Calculated properties

| Formula | Space group | Case | Functional | Remark | Energy of formation [eV/atom] |
|---|---|---|---|---|---|
| cubic MgLaZnIn | F4̄3m, #216 | - | MS-B86bl | doubtful: it includes the strain energy of another functional's geometry | -0.38 |
| tetragonal Ti₃MoNi₂ | P4/mmm, #123 | - | DFT (r2SCAN) | - | -0.28 |
| orthorhombic VTe₅ | Cmcm, #63 | freestanding sheet, 1 layer thick | r2SCAN+D3(BJ) | - | -0.10 |
| Sc3Pd2Zn | P4/mmm | - | DFT (r2SCAN) | - | -0.77 |
| tetragonal SrNi₂Sb₂ | P4/nmm, #129 | - | PET-OMat-S (machine-learned potential) | - | -0.53 |
| monoclinic Co₅PtAl₈ | P2/m, #10 | - | DFT (r2SCAN) | - | -0.52 |
| hexagonal SrAl | P6₃/mmc, #194 | - | DFT (PBEsol) | - | -0.17 |
| monoclinic BiTeO₃I | P2₁/c, #14 | - | r2SCAN+D3(BJ) | - | -1.15 |
| rhombohedral RhMn₃Te₈ | R3̄m, #166 | - | DFT (r2SCAN) | doubtful: it includes the strain energy of another functional's geometry | -0.40 |
| cubic Hf₄Zr₄Ir₄Co₃Ni | P4̄3m, #215 | - | r2SCAN+rVV10 | not the ground state; doubtful: it includes the strain energy of another functional's geometry | -0.69 |
| tetragonal CaAg₄P₂ | P4₂/mnm, #136 | - | MS-B86bl | doubtful: it includes the strain energy of another functional's geometry | -0.29 |
| orthorhombic ordered LaSe₁.₅S₀.₅ | Imm2, #44 | - | MACE-MPA-0+D3(BJ) (machine-learned potential) | - | -1.77 |
| monoclinic MgZn₅SSe₅ | Pm, #6 | - | WC | doubtful: it includes the strain energy of another functional's geometry | -0.78 |
| Cs2K2Ta3BiO12 | Fmmm | - | OFR2 | doubtful: it includes the strain energy of another functional's geometry | -2.26 |
| orthorhombic Co₂Pt₇ | Fmmm, #69 | - | DFT (r2SCAN) | - | -0.13 |
| monoclinic Cd₅STe₂Se₂ | Cm, #8 | - | rMS-RPBEl | doubtful: it includes the strain energy of another functional's geometry | -0.33 |